the study of a defect (r2SCAN+rVV10, against HSE06's band edges) gives Zn replacing Ga (Zn_Ga) in GaC2H6TeI (space group P1) a mid-gap defect formation energy in the most favourable chemical-potential limit of 0.35 eV. the study of a defect (r2SCAN+rVV10, against HSE06's band edges, with one trapped carrier's self-interaction removed) predicts that Li on Mg's site in CaMgAsI (space group P-3m1) has a mid-gap defect formation energy in the most favourable chemical-potential limit of 0.08 eV. the study of a defect (r2SCAN, against HSE06's band edges) predicts that interstitial F in Sc2WO6 (space group P42/mnm) has a mid-gap defect formation energy in the most favourable chemical-potential limit of 1.75 eV and a F_i formation energy (EF at midgap, elemental F reference) of -1.31 eV. the study of a defect (r2SCAN+rVV10, against HSE06's band edges) gives interstitial H in ZnBe4Te5 (space group I-4) a mid-gap defect formation energy in the most favourable chemical-potential limit of 1.78 eV. the study of a defect (r2SCAN, against HSE06's band edges) gives a F interstitial (F_i) in trirutile-type Al2TeO6 a mid-gap defect formation energy in the most favourable chemical-potential limit of 5.70 eV. the study of a defect (r2SCAN, against HSE06's band edges) predicts that the Cu vacancy (V_Cu) in YCuMg3S5 (space group Pnnm) has a mid-gap defect formation energy in the most favourable chemical-potential limit of -0.33 eV. the study of a defect (r2SCAN, against HSE06's band edges) gives a H interstitial (H_i) in BeSiAs2 (space group P-4m2) a mid-gap defect formation energy in the most favourable chemical-potential limit of 2.02 eV. the study of a defect (r2SCAN, against HSE06's band edges) predicts that C replacing N (C_N) in Li5ZnNbN4 (space group Pmmn) has a mid-gap defect formation energy in the most favourable chemical-potential limit of 3.14 eV. the study of a defect (r2SCAN, against HSE06's band edges) predicts that Ga replacing Ge (Ga_Ge) in Li2Ag8Be5Ge4SiS20 (space group I-4) has a mid-gap defect formation energy in the most favourable chemical-potential limit of 0.05 eV. the study of a defect (r2SCAN+rVV10, against HSE06's band edges) predicts that interstitial H in PdSiSe (space group Pca21) has a mid-gap defect formation energy in the most favourable chemical-potential limit of 1.07 eV. the study of a defect (r2SCAN, against HSE06's band edges, with one trapped carrier's self-interaction removed) predicts that Cd replacing Al (Cd_Al) in Al2GeSe (space group Pna2_1) has a mid-gap defect formation energy in the most favourable chemical-potential limit of 0.68 eV. the study of a defect (r2SCAN, against HSE06's band edges) predicts that an Ag interstitial (Ag_i) in orthorhombic ZnSiN2 has a mid-gap defect formation energy in the most favourable chemical-potential limit of 6.64 eV and an Ag_i formation energy (EF at midgap, elemental Ag reference) of 6.64 eV. the study of a defect (r2SCAN+rVV10, against HSE06's band edges) gives a H interstitial (H_i) in TaS2Cl2 (space group C2/m) a mid-gap defect formation energy in the most favourable chemical-potential limit of 1.30 eV. the study of a defect (r2SCAN, against HSE06's band edges) gives a H interstitial (H_i) in AlN a mid-gap defect formation energy in the most favourable chemical-potential limit of 2.62 eV. the study of a defect (r2SCAN+rVV10, against HSE06's band edges) predicts that a H interstitial (H_i) in Cs2Rb2PdTe2Cl2 (space group Cmmm) has a mid-gap defect formation energy in the most favourable chemical-potential limit of 1.81 eV. the study of a defect (r2SCAN+rVV10, against HSE06's band edges) gives Si on P's site in Al6AsP5 (space group C2) a mid-gap defect formation energy in the most favourable chemical-potential limit of 1.25 eV.